Calculated properties

Crystal; Space group; System; Method; Remark; True stress at 22.5% elongation [GPa]; True stress at 25% elongation [GPa]; True stress at 27.5% elongation [GPa]; True stress at 30% elongation [GPa]; True stress at 32.5% elongation [GPa]; True stress at 35% elongation [GPa]
tantalum metal; Im-3m; relaxed [111] tensile loading at a fixed hydrostatic pressure of 4 GPa, with the pressurized crystal as the stress and strain reference; DFT (r2SCAN); "the structure may change to another form before the highest stress; past the first instability in r2SCAN"; 25.7; 27.7; 29.5; 30.9; 31.9; 32.5